Computed values

When BaCF [C2/m, no. 12] is calculated with r2SCAN, the electron density of states mass is 1.6 m_e, the effective density of conduction states at 300 K is 5.2e+19 per cm³, the distance to the next conduction band is 1.66 eV, the hole mass is 12 m_e, the hole density of states mass is 12 m_e and the effective density of valence states at 300 K is 1e+21 per cm³. We ran r2SCAN on K2UTeO7 [P2_1/c, no. 14] and found that its electron density of states mass is 49 m_e, its effective density of conduction states at 300 K is 8.6e+21 per cm³, its distance to the next conduction band is 0.00 eV, its hole mass is 7.3 m_e, its hole density of states mass is 9.3 m_e and its effective density of valence states at 300 K is 7.1e+20 per cm³.